According to PBEsol+D3(BJ), a 2D sheet of ordered InTe$_{0.5}$Se$_{0.5}$ in R3m, rhombohedral (layer count 1) has a calculated smallest direct gap of 1.105 eV.

According to HSE06, the (11$\bar{2}$0) facet of ordered Na$_{0.5}$Li$_{2.5}$P in P3m1, trigonal (8.6-Å-thick slab) has a calculated smallest direct gap of 1.672 eV.

In experiments on bulk ZnO (P63mc), the band gap is 3.2 eV (300 K). At the HSEsol level, the (001) surface of rock-salt ZnO in Fm-3m (8.5 Å film) shows a calculated smallest direct gap of 3.768 eV.

According to LDA, the (11$\bar{2}$0) facet of B$_2$NP in R3m, rhombohedral (7.2-Å-thick slab) (remark: doubtful: the gap is so narrow that the bands may be crossed or inverted) has a calculated smallest direct gap of 0.715 eV.